Calculated properties

tetragonal intermetallic SrRh₂Sn₂ in I4/mmm was studied in r2SCAN, where its Fermi-level DOS including spin-orbit effects equals 0.33 per eV per atom.
monoclinic Ni₂O(SO₄) in C2/m was studied in r²SCAN+U, where its Ni 3d orbital occupancy per atom equals 8.2, its mean energy of the filled nickel 3d states measured from the valence band edge equals -3.28 eV, its S 3p orbital occupancy per atom equals 1.2, its mean energy of the filled sulfur 3p states measured from the valence band edge equals -8.01 eV, its O 2p orbital occupancy per atom equals 5.0 and its mean energy of the filled oxygen 2p states measured from the valence band edge equals -4.42 eV.
cubic intermetallic MgHfRuIr in F-43m was studied in r2SCAN, where its V/N equals 15.9 A^3/atom.
hexagonal Zn₄OF₆ in P6₃mc was studied in r2SCAN, where its bandgap pressure coefficient α_P equals 23.8 meV/GPa, its calculated band-gap deformation potential dE_g/d ln V equals -3.14 eV, its calculated a_V (lowest direct gap) equals -3.14 eV and its bulk modulus equals 132 GPa.
rhombohedral Cs₃MgMn₂Cl₉ (cesium magnesium manganese chloride) in R3m was studied in r²SCAN+U+rVV10, where its distance between the nearest magnesium and chlorine atoms equals 2.49 Å, its distance between the nearest manganese and chlorine atoms equals 2.51 Å and its distance between the nearest cesium and chlorine atoms equals 3.61 Å.
monoclinic Pt₅Si (platinum silicide) in C2/m was studied in r2SCAN (remark: metallic, and in good metals electrons carry most of the heat), where its bulk modulus divided by modulus of rigidity equals 3.93, its longitudinal acoustic velocity equals 3.81 km/s, its transverse elastic wave velocity v_t equals 1.66 km/s, its Debye-averaged speed of sound equals 1.88 km/s, its Debye temperature (Θ_D) equals 226 K and its minimum lattice thermal conductivity κ_min equals 0.65 W/mK.
Within HSE06, monoclinic C₆H₁₄Mo₂N₂O₈S₄Zn in P2₁ is found to have a calculated bandgap of 3.68 eV.
Within HSE06, orthorhombic K₂TlCdCl₅ (potassium thallium cadmium chloride) in Immm is found to have a calculated direct band gap of 5.18 eV, a calculated E_g (with SOC) of 4.80 eV and a calculated spin-orbit-corrected direct band-gap energy of 4.88 eV.
hexagonal Ni₇B₃ (nickel boride) in P6₃mc was studied in r2SCAN, where its interband contribution to ε_2 at 3 eV equals 12 and its interband contribution to ε_2 at 5 eV equals 7.8.
orthorhombic intermetallic Mg₂Au₅Al in Pbam was studied in r2SCAN, where its product of resistivity and electron mean free path along the least favourable axis equals 13.1 ×10⁻¹⁶ Ω m².
Within r2SCAN, tetragonal ZrTaO₄ (zirconium tantalum oxide) in I4₁md is found to have a calculated a_V (lowest direct gap) of 2.47 eV, a volume dependence of the magnetic moment, ∂ln m/∂ln V of 0.36 and a bulk modulus of 224 GPa.
orthorhombic Ag₂ScAsSe₄ in Imma was studied in HSE06, where its calculated bandgap equals 0.35 eV.
Co5Ir4 in I4/mmm was studied in r2SCAN, where its second-order elastic constant C11 equals 480 GPa, its second-order elastic constant C12 equals 109 GPa, its second-order elastic constant C13 equals 216 GPa, its second-order elastic constant C33 equals 361 GPa, its second-order elastic constant C44 equals 173 GPa and its second-order elastic constant C66 equals 72.9 GPa.
monoclinic CaV₂(PO₄)₃ in C2 was studied in r²SCAN+U, where its bulk modulus divided by modulus of rigidity equals 2.47, its longitudinal acoustic velocity equals 8.31 km/s, its transverse elastic wave velocity v_t equals 4.26 km/s, its Debye-averaged speed of sound equals 4.77 km/s, its Debye temperature (Θ_D) equals 610 K and its minimum lattice thermal conductivity κ_min equals 1.7 W/mK.
Within r²SCAN+rVV10, orthorhombic Sr₅Ca₅Sb₆ (strontium calcium antimonide) in Amm2 is found to have a shear modulus G of 26.4 GPa, an elastic modulus (E) of 64.2 GPa, a Poisson's ratio σ of 0.21, a theoretical density of 4.29 g/cm^3, a bulk modulus of 36.2 GPa and a Ranganathan–Ostoja-Starzewski anisotropy index of 0.34.
tetragonal intermetallic Ca₃Zn₂In in P4/mmm was studied in r2SCAN, where its Zn 3d orbital occupancy per atom equals 10, its centre of gravity of the occupied Zn 3d states with respect to the Fermi energy equals -7.20 eV, its In 5s orbital occupancy per atom equals 1.6, its centre of gravity of the occupied In 5s states with respect to the Fermi energy equals -5.17 eV, its In 5p orbital occupancy per atom equals 2.9 and its centre of gravity of the occupied In 5p states with respect to the Fermi energy equals -1.48 eV.
Within r2SCAN, hexagonal intermetallic CaMgAg in P-62m is found to have a lightness (L*) of 90, a redness (a*) of 3, a CIE 1976 b* coordinate of 4 and a metric chroma C*_ab of 5.
Within r2SCAN, rhombohedral KTi₂V₃O₁₂ (potassium titanium vanadium oxide) in R-3c is found to have a K 3p orbital occupancy per atom of 6.0, a mean energy of the filled potassium 3p states measured from the valence band edge of -11.22 eV, a Ti 3d orbital occupancy per atom of 1.9, a mean energy of the filled titanium 3d states measured from the valence band edge of -3.46 eV, a V 3d orbital occupancy per atom of 2.9 and a mean energy of the filled vanadium 3d states measured from the valence band edge of -3.37 eV.
rhombohedral intermetallic Y₂Au₆Al₃ in R-3c was studied in r2SCAN, where its Bader partial charge averaged over Y sites equals 1.87 e, its Bader partial charge averaged over Au sites equals -1.50 e and its Bader partial charge averaged over Al sites equals 1.76 e.
Within r2SCAN, orthorhombic intermetallic BaAg₂AuZn in Imm2 is found to have a spectral reflectance R(λ) at 450 nm of 65 %, a spectral reflectance R(λ) at 550 nm of 61 %, a spectral reflectance R(λ) at 633 nm of 66 % and a spectral reflectance R(λ) at 650 nm of 67 %.
orthorhombic La₂Pd₃Ge₅ (lanthanum palladium germanide) in Ibam was studied in r2SCAN, where its real permittivity ε′ at 633 nm equals -1.2 and its dielectric loss factor ε″ at 633 nm wavelength equals 18.
tetragonal HfMn₂Ge₂ (hafnium manganese germanide) in I4/mmm was studied in r2SCAN, where its plasma frequency equals 4.23 eV, its Fermi-surface rms average of v_F equals 4.85 ×10⁵ m/s, its electrical resistivity times electron MFP equals 14.6 ×10⁻¹⁶ Ω m², its minimum plasma frequency equals 3.83 eV, its ħω_p (max) equals 4.94 eV and its ρ_0λ along the best axis equals 12.2 ×10⁻¹⁶ Ω m².
monoclinic intermetallic Ba₃Zn₂Ga₃ in C2/m was studied in r2SCAN, where its average volume of barium atoms by Bader partitioning equals 30.9 Å3, its average volume of zinc atoms by Bader partitioning equals 22.2 Å3 and its average volume of gallium atoms by Bader partitioning equals 34.1 Å3.
Within r2SCAN, trigonal intermetallic Sc₂MgZr₂ in P-3m1 is found to have a lightness (L*) of 81, a redness (a*) of -1, a CIE 1976 b* coordinate of -2 and a metric chroma C*_ab of 3.